Computed values

[r2SCAN] SnPb4S2Se3 in Cm, no. 8, (010) surface, 6.4 Å film: ⟨dNN⟩ = 2.685 Å, geometric slab thickness excluding atomic radii = 4.279 Å, minimum atomic pair distance r_min = 2.401 Å
[PBEsol] Ga9Ag2Mg3 in C2/m, no. 12, Pb dopant on an Ag site, 1 in 4: substitution energy = 1.39 eV